An O atom (neighbours Ga at 1.86 Å (which has 5 O), Zn at 1.95 Å (4 O), Zn at 1.97 Å (4 O), Zn at 2.05 Å (4 O)) in amorphous GaZnO_x (Ga/Zn = 1/2) (melt-quench model no. 6, without defects, 1 eV smearing, energy calibration from the experimental ZnO peak position) was studied in r²SCAN with half a core hole (remark: not checked against measurements; a learned potential made the glass), where its O K-edge absorption intensity at the top of peak 1 of 2 (as a cross section) equals 2.03 Mb and its cross section at the 2nd of 2 maxima in the O K-edge NEXAFS equals 0.79 Mb.